Computed values

* interstitial oxygen in an a-Ta2O5 stack contacted on both sides by TiN(001) electrodes, 1.9 Å from the electrode's outer plane at interface 2, 8.6×10¹³ per cm²: LAK (remark: one site in one model) number of Bader electrons that the electrode gains from the defect -0.75, Bader charge of the O atom -1.25 e
* gaseous PtCl4, name: platinum tetrachloride: r2SCAN-D4//ωB97X-D3(BJ) (remark: the singlet is spin-contaminated, so the true gap is probably about twice this) electronic energy of the singlet relative to the triplet 0.08 eV
* pseudomorphic Hf on monolayer WS2: rev-vdW-DF2 (remark: the same calculation in r2SCAN+rVV10 missed its lab check on wetting) energy per atom to add monolayer 1 from the unstrained bulk metal (negative if it wets) 1.23 eV, energy per atom to add monolayer 2 from the unstrained bulk metal -0.27 eV, energy per atom to add monolayer 3 from the unstrained bulk metal 0.03 eV, change in surface energy from the first monolayer, against the bulk metal 2.26 J/m², binding energy per atom of the first monolayer against free atoms (positive if bound) 5.25 eV
* ZnS in F-43m, No. 216, glide on (001) with slip vector 1/2[110], between atomic planes 1.35 Å apart: HSE06 on r2SCAN geometries (remark: not checked against measurements) unstable stacking fault energy (relaxed only along the normal) 1946 mJ/m²
* Zr substituting for Ni at the Σ9 (221)[1-10] symmetric tilt grain boundary in CsCl-type NiAl, one Zr atom per 0.25 nm² of boundary, pulled along its normal at 0 K with the lateral lattice held, 56-site bicrystal 4.0 Å across at its narrowest with boundaries 14 Å apart: DFT-r2SCAN (remark: not checked against measurements; a lower structure of the boundary may exist; usually a few % past an instability) ideal tensile strength (the highest normal stress) 15.9 GPa
* amorphous HfO2 with 6.7 OH/nm², reaction [C4H9S]* + Ru(tmm)(CO)3 → [C4H9S]Ru(tmm)(CO)2* + CO (Ru(tmm)(CO)3 = tricarbonyl(trimethylenemethane)ruthenium) at a full inhibitor layer of butanethiol (bound by BuSH + OH* → C4H9S* + H2O; 3.3 per nm²), 1.19 nm² cell: ωB97M-V//r2SCAN+rVV10 (remark: not checked against measurements; an unconfirmed saddle; one patch of a glass that a learned potential made) transition-state energy (relative to the separated reactants) 0.85 eV, activation barrier (from the adsorbed state) 1.64 eV
* aqueous cleavage of the Si-C bond of Si(OH)3-C≡CH (a cluster model of a low-k film, as made or after a plasma) by HF2⁻, 3 further explicit waters, etchant at 1 mol/L, associative path: LC-ωPBE-D3(BJ)/SMD//B3LYP-D4 (remark: this method missed its lab check) Gibbs energy of the reactant complex relative to the separated reactants (25 °C) 9.2 kJ/mol, Gibbs energy of the first transition state relative to the separated reactants (Si-F forms, 25 °C) 51.8 kJ/mol, Gibbs energy of the first intermediate relative to the separated reactants (adduct, 25 °C) 29.6 kJ/mol, Gibbs energy of the second transition state relative to the separated reactants (Si-C breaks, 25 °C) 70.3 kJ/mol, Gibbs energy of the second intermediate relative to the separated reactants (with the bond broken and a new group on the center, 25 °C) 41.7 kJ/mol, Gibbs energy of the third transition state relative to the separated reactants (2 H transfers, 25 °C) 47.1 kJ/mol
* amorphous InGaZnO4, O atom (bonded to 3 In and 1 Zn; 2.98 Å from the defect) at an O vacancy holding one H (charge -1; as H on metal; the missing O was bonded to 2 In and 2 Zn; nearest metals In at 2.0 Å, Zn at 2.0 Å, In at 2.5 Å, Zn at 2.8 Å and Ga at 3.6 Å): DFT-r2SCAN (remark: not checked against measurements; a learned potential made the glass; it may ionize in a larger cell; metals trap two of the electrons, and in HSE06 such forms are almost never as stable as charge +1; without the cell's charged background, about 0.2 eV higher per unit of positive charge; with the core hole its sign may differ) initial-state O 1s binding-energy shift (relative to its element's mean in the defect-free film) -0.12 eV, initial-state O 1s binding-energy shift (relative to the same atom without the defect) 0.36 eV
* single gas-phase pair of neutral Nb and Bi atoms, lowest electronic state found, relative to the separate atoms: scalar-relativistic MP2 (remark: not checked against measurements) interaction energy (0.5 Å apart) 3920.5 eV, interaction energy (0.6 Å apart) 2174.7 eV, interaction energy (0.7 Å apart) 1276.5 eV, interaction energy (0.8 Å apart) 764.1 eV, interaction energy (0.9 Å apart) 470.4 eV, interaction energy (1 Å apart) 300.0 eV
* 5-layer stack of BN in Ab Ca Ab Ca Ac stacking, sites lettered from the bottom, anions in capitals: optB86b-vdW (remark: not checked against measurements) spacing between the facing atomic planes of layers 1 and 2 (from the bottom) 3.255 Å, spacing between the facing atomic planes of layers 2 and 3 (from the bottom) 3.247 Å, spacing between the facing atomic planes of layers 3 and 4 (from the bottom) 3.246 Å, spacing between the facing atomic planes of layers 4 and 5 (from the bottom) 3.272 Å
* gaseous CuCl(NMe3)⁺, doublet, cation of: chloro(trimethylamine)copper: ωB97X-D3(BJ) Hirshfeld charge on the Cu atom 0.66 e, Hirshfeld charge on the Cl atom -0.13 e, Hirshfeld charge on the trimethylamine ligand 0.47 e, Hirshfeld spin population on the Cu atom 0.54, Hirshfeld spin population on the Cl atom 0.35, Hirshfeld spin population on the trimethylamine ligand 0.11
* wurtzite ZnO with Ca on 25% of the cation sites, (0001) film at 0% biaxial strain, one quasi-random Zn36Ca12O48 cell: r2SCAN+rVV10 (remark: this method missed its lab check) optical permittivity perpendicular to c 3.94, optical permittivity along c 3.95
* 4H-SiC, Ga substitutional on Si, 4H polytype, charge 0, spin 1/2, on the hexagonal site of Si, about C1 symmetry, nucleus: Si with 4 C at 1.87 to 1.91 Å, 1.87 Å from the atom with the most spin: DFT-HSE06 (remark: rough, as it's sensitive to the k-mesh; the isotropic part lacks core polarization) principal ²⁹Si hyperfine value (smallest in size) 17.6 MHz, principal ²⁹Si hyperfine value (middle in size) 24.5 MHz, principal ²⁹Si hyperfine value (largest in size) 25.5 MHz
* non-crystalline GaF3, reaction GaCl2* + F* → Ga vacancy + GaFCl2(g) at a top Ga atom (originally bonded to 5 F), 1.39 nm² cell: HSE06-D3(BJ)//r2SCAN+rVV10 (remark: not checked against measurements; a state may be metastable; one site of one small amorphous model) desorption energy of the etch product 2.52 eV
* a regular Zn-O bond near the interface of amorphous HfO2 on amorphous InGaZnO4, 0.4 Å into the amorphous HfO2 from interface 1, total charge 0, reaction: Zn-O + H2O → Zn-OH + H-O: r2SCAN + harmonic transition-state theory (remark: one path at one site in one model; only H's modes are counted; no tunnelling; not checked against measurements) kinetic isotope effect on the forward rate, hydrogen over deuterium (at 125 °C) 3.5, kinetic isotope effect on the forward rate, hydrogen over deuterium (at 400 °C) 2.2, kinetic isotope effect on the reverse rate, hydrogen over deuterium (at 125 °C) 2.9, kinetic isotope effect on the reverse rate, hydrogen over deuterium (at 400 °C) 2.0
* the product complex of the gas-phase ligand exchange Ga(CH3)3 + TiCl4 → Ga(CH3)2Cl + Ti(CH3)Cl3, singlet: ωB97X-D3(BJ) Ti-C distance (bond that the reaction forms) 2.03 Å, Ti-C Mayer bond order (bond that the reaction forms) 1.21
* polar orthorhombic (Pca21) HfO2 with Ni on 9.38% of the cation sites and compensating vacancies on 4.69% of the O sites, stress-free, one quasi-random Hf29Ni3O61 cell: DFT-PBEsol (remark: the gap is narrow, which makes responses unsure) mean static permittivity (at fixed strain) 21.8, static permittivity along the long axis a (at fixed strain) 19.3, static permittivity along b (at fixed strain) 23.3, static permittivity along the polar axis c (at fixed strain) 22.9
* the gas-phase ion-pair formation e⁻ + Nb(NtBu)F2 → Nb(NtBu)F⁺ + F⁻ + e⁻: B2GP-PLYP-D3(BJ)//ωB97X-D3(BJ) (remark: not checked against measurements) thermochemical threshold energy at 0 K 9.81 eV
* gaseous Si(OSiH3), name: (siloxo)silicon: ωB97X-D3(BJ) Si-O distance (center to ligand) 1.642 Å
* breakdown of CH3C(O)2CHC(CH3)O already adsorbed on ruthenium (0001) into CH3C(CH)O* and CH3C(O)O*: rev-vdW-DF2 (remark: not checked against measurements) reaction energy (each species adsorbed separately) -1.09 eV
* gas-phase dissociative ionization e⁻ + 4-CF3C6H4NH2 → C6H6N (SMILES Nc1cc[c]cc1) + CF3⁺ + 2 e⁻, parent molecule: 4-(trifluoromethyl)aniline: PBE0-D3(BJ)//ωB97X-D3(BJ) thermochemical threshold energy at 0 K 13.77 eV
* fluorinated (111) surface of bixbyite In2O3 bearing 3.4 bridging fluorine atoms per square nanometer, etch step *InF + *O + HF(g) + H2O(g) → *InF-F + *O-H + H2O(g) (HF splitting its H-F bond over InF and O, with H2O as the proton's relay), at a site with one In that starts bonded to O at 2.15, O at 2.16, O at 2.20, O at 2.25, O at 2.27 and F at 2.28 Å, 1.78 nm² cell: HSE06-D3(BJ)//r2SCAN+rVV10 calculated gap of the thin slab with its surface states (before the step) 2.70 eV, highest occupied level of the slab (before the step, relative to vacuum) -7.98 eV, lowest unoccupied level of the slab (before the step, relative to vacuum) -5.27 eV
* ordered Hf0.5Zr0.5O2 in Pc, No. 7, Pt substitutional on Hf, net spin 1 μB at charge -1 and 0 μB at charge -2, in a metastable form at charge -2: HISS (remark: one vibration describes it poorly; such values missed their lab check) Huang Rhys factor (charge -1, from the geometry of charge -2) 44, effective phonon energy (charge -1, along the -1/-2 configuration coordinate) 31 meV, Huang Rhys factor (charge -2, from the geometry of charge -1) 46, effective phonon energy (charge -2, along the -1/-2 configuration coordinate) 30 meV, emission width at 0 K (electron capture at charge -1) 0.54 eV
* otherwise H-terminated Ge(110), band of the wag of SiH2 bonded to Ge and Si (one mode per cell) at the reacting site after the step Si2H6(g) → Si2H5* + H* (at two bonded surface atoms (bare Ge and bare Ge)), 1.4 nm² cell: rev-vdW-DF2 (remark: not checked against measurements; the product may have lower forms) infrared intensity (per cell, field normal to the surface) 69 km/mol